Computed values

Within r²SCAN molecular dynamics, a knocked-on nitrogen atom in silicon nitride (Si3N4) (β-Si3N4, site off the C_3 axes, CN = 3 (Si), 182-atom cell, T = 0 K, E_PKA = 27.1 eV, initial velocity ∥ [-0.28 -0.4 0.68 1], 27° from a PKA→neighbor bond, impact parameter b = 0.5 Å to N at 2.8 Å along the path, one MD run) is found to have a time to peak potential energy of 45.1 fs, a recoil atom displacement at peak potential energy of 3.96 Å, a N–N distance of closest approach in the simulation cell of 1.37 Å, a shortest N-Si interatomic distance in the supercell during the trajectory of 1.20 Å and a Si–Si distance of closest approach in the simulation cell of 2.29 Å.